Simulation summary

When a neutral I interstitial in NaI (Fm-3m) (32-atom cell) is calculated with PBEsol, the net spin moment of the cell is 1 μB and the largest spin moment on one atom is 0.219 μB. When Zn-site As in tetragonal Mg<sub>2</sub>ZnSSe<sub>2</sub> (I-4m2) (dopant: As, 20%) is calculated with WC, the net spin moment of the cell is 1 μB and the largest spin moment on one atom is 0.545 μB. When a neutral In vacancy in Cu2InAlSe4 (P-3m1) (32-atom cell) is calculated with PBE (remark: doubtful), the net spin moment of the cell is 0.003 μB and the largest spin moment on one atom is 0.000 μB. When a neutral Sb vacancy (site 4 of 5) in monoclinic Al<sub>6</sub>Sb<sub>5</sub>As (Pm) (24-atom simulation cell) is calculated with mBJ (remark: doubtful), the net spin moment of the cell is 0.333 μB and the largest spin moment on one atom is 0.024 μB. When Si substituting for As (site 1 of 2) in Ga2Al2As3Sb (C2) (1 in 12) is calculated with PBE+D3(BJ) (remark: doubtful), the net spin moment of the cell is 0.000 μB and the largest spin moment on one atom is 0.000 μB. We ran PBE on a neutral P vacancy in trigonal In<sub>3</sub>PAs<sub>2</sub> (P3m1) (24-atom simulation cell) (remark: doubtful: the moment doesn't fit the electron count, so bands are partly filled on this k-mesh) and found that its net spin moment of the cell is 0.775 μB and its largest spin moment on one atom is 0.057 μB. When N substituting for O (site 2 of 6) in Hf2ZrTiO8 (Pmm2) (1 in 16) is calculated with PW91, the net spin moment of the cell is 1 μB and the largest spin moment on one atom is 0.721 μB. When a neutral Al vacancy (site 2 of 2) in rhombohedral Al<sub>4</sub>C<sub>3</sub> (28-atom simulation cell) is calculated with HSE03 (remark: doubtful), the net spin moment of the cell is 0.250 μB and the largest spin moment on one atom is 0.045 μB. We ran WC on W-site Fe (next to 6 Se) in trigonal ordered WS<sub>0.5</sub>Se<sub>1.5</sub> (P3m1) (dopant: Fe, 25%) (remark: doubtful: the moment doesn't fit the electron count, so bands are partly filled on this k-mesh) and found that its net spin moment of the cell is 1.515 μB and its largest spin moment on one atom is 1.528 μB. When a neutral H vacancy in brucite (H<sub>2</sub>MgO<sub>2</sub>) (45-atom simulation cell) is calculated with r²SCAN+rVV10, the net spin moment of the cell is 1 μB and the largest spin moment on one atom is 0.776 μB. We ran PBE+D3 on Te-site I in wurtzite MgTe (biaxial ε<sub>∥</sub> = -0.5% on (0001), doping level 1/18) (remark: doubtful) and found that its net spin moment of the cell is 0.286 μB and its largest spin moment on one atom is 0.027 μB. When a neutral Ga vacancy in GaAl3O6 (R3) (40-atom cell) is calculated with PBEsol+D3, the net spin moment of the cell is 3 μB and the largest spin moment on one atom is 0.435 μB. When a neutral Nb vacancy in NbN (I41md) (36-atom cell) is calculated with PBE (remark: doubtful: the moment doesn't fit the electron count, so bands are partly filled on this k-mesh), the net spin moment of the cell is 1.14 μB and the largest spin moment on one atom is 0.082 μB. When a neutral B-on-P antisite defect (site 2 of 4) in trigonal AlGaB<sub>2</sub>P<sub>4</sub> (P3m1) (32-atom simulation cell) is calculated with PBEsol, the net spin moment of the cell is 0.099 μB and the largest spin moment on one atom is 0.018 μB. We ran PBE on Zn-site Cu (4-fold site) in tetragonal Zn<sub>2</sub>TiO<sub>4</sub> (P4<sub>1</sub>22) (on 1 of 8 sublattice sites) (remark: doubtful) and found that its net spin moment of the cell is 1 μB and its largest spin moment on one atom is 0.562 μB. We ran HSEsol on C substituting for N (next to 1 In and 5 Sc) in Sc3InN4 (Cmmm) (6.25% C) (remark: doubtful) and found that its net spin moment of the cell is 0.248 μB and its largest spin moment on one atom is 0.062 μB.